First-principles data

DFT-PBEsol run on GeSbZr(001) slab (space group P4/nmm) finished: surface energy per unit area = 0.99 J/m^2
hybrid DFT (HSE06) run on Ag2In2Se3Te (space group C2) finished: computed smallest direct band-gap energy Eg,dir = 0.91 eV, computed electronic band gap Eg with SOC included = 0.80 eV
r²SCAN+rVV10 run on ordered HgSe0.8S0.2 (space group R3m) finished: ρ_calc = 7.93 g/cm^3, energy relative to competing phases = 32 meV/atom, E_coh per atom = 1.98 eV/atom, density of states at the Fermi level = 0.01 per eV per atom
hybrid DFT (HSE06) run on K3SiTe3 (space group C2/m) finished: computed E_gap = 2.60 eV
hybrid DFT (HSE06) run on Zn2TeS (space group I-42d) finished: computed smallest direct band-gap energy Eg,dir = 2.57 eV, computed electronic band gap Eg with SOC included = 2.43 eV [lab value: ZnS0.5Te0.5 (alloy): band gap 2.36 eV]
the study of a defect in HSE06 (with r²SCAN+rVV10's lattice and size correction) run on GaAlSe3 (gallium aluminum selenide) (space group Cc), Mn incorporated on the Al sublattice finished: HSE06 defect acceptor level above the VBM = 0.63 eV, HSE06 ionization energy of the deepest defect level, measured from the nearer band edge = 0.63 eV
DFT (r2SCAN) run on Li2Pd2H (lithium palladium hydride) (space group P4/mmm) finished: ρ_calc = 6.58 g/cm^3, energy relative to competing phases = 33 meV/atom, E_coh per atom = 3.13 eV/atom, density of states at the Fermi level = 0.27 per eV per atom
r²SCAN+rVV10 run on ordered InSb0.25As0.75 (space group P-43m) finished: bulk modulus = 56 GPa
DFT (r2SCAN) run on intermetallic BaNi2Cu3 (space group Cmcm) finished: ρ_calc = 7.49 g/cm^3, energy relative to competing phases = 34 meV/atom, E_coh per atom = 3.81 eV/atom, density of states at the Fermi level = 0.72 per eV per atom
DFT (r2SCAN) run on FeCo14Ge (space group P4/mmm) finished: volume per atom = 11.1 Å^3/atom
G0W0 with spin-orbit coupling run on Pb2Mg(BO3)2 (space group C2/m) finished: computed E_gap = 4.09 eV
r²SCAN+rVV10 run on full-Heusler Ni2ScSn finished: γ (most stable face and termination) = 1.56 J/m^2
DFT-PBEsol run on Nb8FeRh23 (space group P4/mmm) finished: site magnetic moment (max.) = 2.03 μ_B, magnetization = 0.00 T, modulus of the electron spin polarization P(EF) = 0.00 %, energy by which FM order is favored over the best competing order = -9 meV per magnetic atom
r²SCAN+rVV10 run on Cl6H8N2Pt(210) slab (space group Fm-3m) finished: surface energy per unit area = 0.27 J/m^2
r²SCAN+rVV10 run on Bi2Ge3S6 (space group R3m) finished: shear modulus = 19 GPa, elastic modulus (E) = 47 GPa
DFT (r2SCAN) run on SrRhSi2 (strontium rhodium silicide) (space group P2_1/m) finished: shear modulus = 59 GPa, elastic modulus (E) = 148 GPa